crystal & case & theory & remark & electron affinity [eV] \\
\hline
BiInSb4Te9 & free-standing 2D crystal, ε_biax = -0.8% in plane & HSE06@PBE & doubtful & 4.41 \\